DFT results

crystal, space group, case, method, remark, surface energy [J/m2], experiment
(10-10) CoCuSn2 surface, "P-3m1, no. 164", 10.3 Å thick film, r2SCAN, -, 1.17, -
zinc-blende ZnS, F-43m, "(110) surface, 5.7 Å film", LDA, doubtful: it includes the strain energy of another functional's geometry, 0.68, -
(100) ZrO2 surface, "Pca21, no. 29", 10.5 Å thick film, r2SCAN, doubtful: it includes the strain energy of another functional's geometry, 1.45, "ZrO2 (amorphous): mean surface energy 0.5 J/m² (surface in air, drop solution calorimetry)"
(111) Co surface, "Fm-3m, no. 225", 6.1 Å thick film, MEAM (force field), -, 2.09, "Co (Fm-3m): mean surface energy 2.282 J/m² (high temperature, near melting point)"
(11-20) Pb5Se4Te surface, "R-3m, no. 166", 4.4 Å thick film, PET-OMat-S (machine-learned potential), -, 0.17, -
(100) Ti4CN surface, "I-4m2, no. 119", 6.2 Å thick film, PET-OMAD-S (machine-learned potential), -, 1.95, -
(010) CoNiGeSi surface, "Pmc21, no. 26", 5.8 Å thick film, PET-OMat-S (machine-learned potential), -, 1.88, -
(010) WHfO4 surface, "Pmmm, no. 47", 10.3 Å thick film, optB86b-vdW, doubtful: it includes the strain energy of another functional's geometry, 1.42, -
(0001) corundum-type In2O3 surface, -, 4.9 Å thick film, PBEsol+D3(BJ), doubtful: it includes the strain energy of another functional's geometry, 1.64, -
(001) W2Mo5 surface, "C2/m, no. 12", 10.3 Å thick film, PBEsol, -, 3.71, -
(010) Pb2ZrTiO6 surface, "Amm2, no. 38", 8.0 Å thick film, LDA, doubtful: it includes the strain energy of another functional's geometry, 0.94, -
(111) TiGa3 surface, "Pm-3m, no. 221", 6.8 Å thick film, PBEsol, -, 0.80, -
(11-20) ilmenite CdSnO3 surface, -, 11.0 Å thick film, AM05, doubtful: it includes the strain energy of another functional's geometry, 1.17, -
(11-20) Hg surface, "P6/mmm, no. 191", 5.6 Å thick film, PET-OMat-S (machine-learned potential), -, 0.05, -
(001) NaCl-type NaH surface, -, 16.8 Å thick film, PBE, -, 0.20, -
(110) GeSiO4 surface, "I41md, no. 109", 6.5 Å thick film, PBEsol+D3(BJ), doubtful: it includes the strain energy of another functional's geometry, 1.60, -
(010) CoFe surface, "Imma, no. 74", 7.9 Å thick film, PET-OMat-S (machine-learned potential), -, 2.35, -
(11-20) Al2AsSb surface, "R3m, no. 160", 6.3 Å thick film, PBEsol, -, 0.70, -
(001) NiSb2 surface, "Pnnm, no. 58", 5.8 Å thick film, PET-MAD-S 1.6 (machine-learned potential), -, 0.99, -
(110) Heusler MnFe2Si surface, -, 5.8 Å thick film, PBEsol, doubtful: it includes the strain energy of another functional's geometry, 2.97, -
(010) anti-PbCl2-type Rb2S surface, -, 5.0 Å thick film, PBE+D3, doubtful: it includes the strain energy of another functional's geometry, 0.33, -
(110) CsCl-type RbI surface, "Pm-3m, no. 221", 12.3 Å thick film, PBEsol, -, 0.14, -
(110) cubic CsO4Cl surface, -, 8.6 Å thick film, PET-OMat-S (machine-learned potential), doubtful: the cell's symmetry or starting geometry may have kept it from a lower structure, 0.14, -
(100) MgZn2O3 surface, "C2/m, no. 12", 13.4 Å thick film, PBE+D3(BJ), doubtful: it includes the strain energy of another functional's geometry, 2.16, -
(100) Mg3ZnO4 surface, "I4/mmm, no. 139", 6.4 Å thick film, PBE, -, 0.81, -
(10-10) 2H-GaAs surface, -, 3.5 Å thick film, SevenNet-l3i5 (machine-learned potential), -, 0.39, "GaAs (zinc-blende, F-43m): surface energy 0.86 J/m² ((110) face)"
Mo2P2O, R-3m, "(0001) surface, 18.6 Å film", PBE, doubtful: it includes the strain energy of another functional's geometry, 0.59, -
(11-20) CdHgZnSe3 surface, "P3m1, no. 156", 8.6 Å thick film, PBE, -, 0.18, -
CaPbF4, P21/m, "(010) surface, 7.5 Å film", PBEsol+D3, doubtful: it includes the strain energy of another functional's geometry, 0.69, -
(0001) trigonal Te surface, -, 6.0 Å thick film, r2SCAN, doubtful: it includes the strain energy of another functional's geometry, 0.25, -
IrCoNiSi6, Imm2, "(100) surface, 5.7 Å film", PBEsol, -, 1.73, -
(110) bcc Cr surface, -, 10.1 Å thick film, PET-OMat-S (machine-learned potential), -, 3.21, "Cr (bcc, Im-3m): mean surface energy 2.32 J/m² (value for 0 K)"